When the reaction GeH4(g) → GeH3* + H* (dissociative adsorption) at the two atoms of one dimer (bare Si and bare Si) on clean strained-Si (001) surface (2×1, +3.0% in-plane strain) (slab model with a 2.51 nm² lateral cell) is calculated with r²SCAN+rVV10, the ZPE correction to the activation barrier, relative to the adsorbed state is -0.02 eV, the ZPE correction to the apparent activation barrier, measured from the separated reactants is 0.00 eV, the ZPE correction to the adsorption energy of the unreacted adsorbed state is 0.03 eV and the difference in zero-point energy between the product and the separated reactants (product minus reactants) is 0.05 eV.

We ran r²SCAN+rVV10 on the reaction SiH2Cl2(g) → SiHCl2* + H* (dissociative adsorption) at the two atoms of one dimer (bare Ge and bare Ge) on clean Ge(001)-2×1 (2.56 nm² cell) and found that its ZPE correction to the activation barrier, relative to the adsorbed state is -0.05 eV, its ZPE correction to the apparent activation barrier, measured from the separated reactants is -0.04 eV, its ZPE correction to the adsorption energy of the unreacted adsorbed state is 0.01 eV and its difference in zero-point energy between the product and the separated reactants (product minus reactants) is 0.00 eV.

When the reaction O-SiHMe(OEt)* + H2O → O-SiHMe(OH)* + EtOH (co-reactant's ligand exchange; following O-H* + SiHMe(OEt)2 → O-SiHMe(OEt)* + EtOH; the grafted Si is bonded to one O of the surface) on amorphous SiO₂ surface bearing 4.1 OH groups per nm² (slab model with a 1.45 nm² lateral cell) is calculated with r²SCAN+rVV10 (remark: one patch of a glass that a learned potential made), the ZPE correction to the activation barrier, relative to the adsorbed state is -0.06 eV, the ZPE correction to the apparent activation barrier, measured from the separated reactants is 0.04 eV, the ZPE correction to the adsorption energy of the unreacted adsorbed state is 0.09 eV and the ZPE correction to the reaction energy, separated reactants → separated products is 0.09 eV.

When the etch step (*GeF)(*Si)2SiF + HF(g) → (*GeF)(*Si)SiF2 + *SiH (HF breaking the Si-Si back bond) on Si₀.₅Ge₀.₅(100)-(2×1):F (one F per dimer atom) (scission of the 2.36 Å bond at the Si center initially coordinated by one F (1.60 Å), two Si (2.35, 2.36 Å) and one Ge (2.47 Å), 1.22 nm² cell) is calculated with r²SCAN+rVV10 (remark: one random arrangement of the alloy), the zero-point energy correction to the barrier relative to the adsorbed reactant is -0.11 eV, the change in zero-point energy from the separated reactants to the transition state is -0.03 eV, the zero-point energy correction to the adsorption energy prior to reaction is 0.07 eV and the ΔE_ZPE for forming the product from the separated reactants is 0.02 eV.

We ran r²SCAN+rVV10 on the reaction NH2* → NH* + H* (decomposition of an adsorbed fragment; the group's H moves to a surface C atom that is two bonds from its site) at two neighbouring atoms of a step's edge (C-NH2 and bare C) on otherwise hydrogen-terminated 4H-SiC(0001) surface with steps one bilayer high (slab model with a 2.62 nm² lateral cell) (remark: the reference surface relaxed to a lower form) and found that its ZPE contribution to the activation energy is -0.17 eV and its ΔZPE of reaction is -0.08 eV.

When the reaction (O)2Hf(C5H5)(NMe2)* + H2O → (O)2Hf(C5H5)(OH)* + HNMe2 (co-reactant's ligand exchange; following O-H* + HfCp(NMe2)3 → O-Hf(C5H5)(NMe2)2* + HNMe2 and then O-H* + O-Hf(C5H5)(NMe2)2* → (O)2Hf(C5H5)(NMe2)* + HNMe2; the grafted Hf is bonded to three O of the surface) on hydroxylated m-HfO₂(-111) with 2.3 terminal and 2.3 bridging OH groups per nm² (slab model with a 1.31 nm² lateral cell) is calculated with r²SCAN+rVV10, the ZPE correction to the activation barrier, relative to the adsorbed state is -0.05 eV, the ZPE correction to the apparent activation barrier, measured from the separated reactants is 0.07 eV, the ZPE correction to the adsorption energy of the unreacted adsorbed state is 0.12 eV and the ZPE correction to the reaction energy, separated reactants → separated products is 0.05 eV.